Crystal & Space group & Theory & Average DOS within approximately ±0.2 eV of the Fermi level [states/eV per atom] \\
\hline
Ti$_3$HfCP$_3$ & R3m & revPBE & 0.490 \\